First-principles data

r2SCAN+U+rVV10 predicts that Tl₂ZnMnBr₆ in I4 has a sizes of spin moments (with spin-orbit coupling, Mn) of 4.46 μB.
r2SCAN+rVV10 shifted to the HSE06 gap gives AgReCl₆ in C2/m a refractive index at 589 nm (at 46° from c) of 2.02, a refractive index at 589 nm (at 46° from b) of 2.24 and a refractive index at 589 nm (at 18° from a) of 2.65.
r2SCAN meta-GGA gives RbKZrF₆ in P3̄1c a hole mass (along c) of 38 m_e.
r2SCAN meta-GGA gives TaNb₁₄Mo in P4/mmm a plasma frequency of 7.58 eV, a rms Fermi velocity of 5.45 ×10⁵ m/s, a resistivity times mean free path of 5.07 ×10⁻¹⁶ Ω m², a lowest plasma frequency of 7.54 eV, a highest plasma frequency of 7.59 eV and a resistivity times mean free path along best axis of 5.05 ×10⁻¹⁶ Ω m².
r2SCAN+rVV10 gives Tl2PbPuCl8 in P2/m an energy of formation of -1.61 eV/atom.
r2SCAN meta-GGA predicts that Na₃BrCl₂ in P3̄m1 has an energy above hull of 6 meV/atom, a cohesive energy of 3.19 eV/atom and a density of 2.60 g/cm³.
r2SCAN+U shifted to the HSE06 gap predicts that SrCa₃Mn₂O₈ in P4mm has a refractive index at long wavelengths of 2.20, an electronic permittivity of 4.84, a refractive index at 589 nm of 2.32, a birefringence at long wavelengths of 0.023, a birefringence at 589 nm of 0.008 and an onset of direct absorption at 1 per μm of 2.75 eV.
HSE06 hybrid DFT gives Sr₅Fe₅O₁₄ in Pmmm a computed band gap of 0.00 eV.